| Compound | Space group | Case | Functional | Result |
|---|---|---|---|---|
| Cd$_{4}$Se$_{3}$Te | P3m1 | under uniaxial strain of +3% in the [0001] direction | PET-OMat-S+D3(BJ) (machine-learned potential) | energy difference ΔE with respect to the unstrained lattice 4.719 meV/atom; σ$_{uniaxial}$ (tensile > 0) 1.704 GPa |
| PdSi | P4/nmm | - | DFT-PBE | lowest Γ-point phonon frequency excluding acoustic modes (imaginary reported as negative) 126.1 cm⁻¹ |
| YCo$_{4}$Ga$_{8}$ | I4/mmm | - | DFT-PBE | cell volume per atom 14.5 Å³/atom |
| Mg$_{2}$CdHgTe$_{4}$ | Cm | +1.5% (001) biaxial strain, out-of-plane dimension fixed | PBEsol+D3(BJ) | theoretical minimum direct band gap 0.888 eV |